Computed values

DFT-HSE06 gives CaAlSiH in P3m1 a theoretical band-gap energy of 0.88 eV.
WC gives the (100) face of Ge (germanium) in P43212 (14.8 Å slab, dangling bonds saturated with H) a theoretical band-gap energy of 0.92 eV.
HISS predicts that L10 VRh has a theoretical band-gap energy of 0.00 eV.
HSE12 predicts that TaSnS4 in C2/m has a theoretical band-gap energy of 0.00 eV.
DFT-PBEsol gives ordered PbCd3Se2Te1.5S0.5 in Fmm2 a theoretical band-gap energy of 0.83 eV.
DFT-r2SCAN predicts that the (110) face of Ru-Pt compound RuPt in P4/mmm (slab thickness = 9.5 Å) has a theoretical band-gap energy of 0.00 eV.
HSE12s predicts that the (100) surface of GdCuS2 in P21/c (12.5 Å film) has a theoretical band-gap energy of 1.82 eV.
HSEsol predicts that HgZn2Te3 (mercury zinc telluride) in Cc has a theoretical band-gap energy of 1.22 eV.
HISS predicts that VPt2S4Te2 in C2/m has a theoretical band-gap energy of 0.00 eV.
DFT-HSE06 predicts that the (100) face of CaPtH4 (calcium platinum hydride) in Immm (slab thickness = 11.6 Å) has a theoretical band-gap energy of 2.28 eV.
PBEsol+DMFT gives LaRhNiSnSb in P4/nmm a theoretical band-gap energy of 0.00 eV.
r2SCAN+D3(BJ) predicts that a two-dimensional crystal of ScBr3 (scandium tribromide) in R-3 (2-layer) has a theoretical band-gap energy of 3.43 eV. Experiment gives bulk ScBr3 (R-3) an optical gap of 3.5 eV (p to d band edge, approximate, optical absorption).